First-principles data

[r2SCAN+rVV10] ordered Cd₀.₈Hg₀.₂S₀.₈Te₀.₂(010) slab (Cm, no. 8), thickness t = 8.4 Å: electron affinity χ = 4.19 eV
[DFT (r2SCAN)] Y₆Bi₂SbO₆ (Fmmm, no. 69): DOS within ~0.4 eV of EF = 0.138 states/eV per atom, Y₂BiO₂–Y₂SbO₂ mixing energy (I4/mmm endmembers as reference) = 0.094 meV atom⁻¹
[r2SCAN+SOC] Mo₈P₅ (Pm, no. 6): DOS within ~0.4 eV of EF = 0.529 states/eV per atom
[hybrid DFT (HSE06)] NbW₃Mo₈ (Cmmm, no. 65): DOS within ~0.4 eV of EF = 0.418 states/eV per atom
[hybrid DFT (HSE06)] Hf₉Zr₃N₅F (P1̄, no. 2), two dopants in close proximity: DOS within ~0.4 eV of EF = 0.385 states/eV per atom
[DFT (r2SCAN)] Ta₃MoSi₂ (Fmm2, no. 42): DOS within ~0.4 eV of EF = 0.643 states/eV per atom
[DFT (r2SCAN)] YSc2In3N6 (P4mm): unit-cell parameter a = 3.299 Å, lattice parameter c = 13.89 Å
[DFT (r2SCAN)] Pd₄NiCuSn₂ (Pmmm, no. 47): DOS within ~0.4 eV of EF = 0.383 states/eV per atom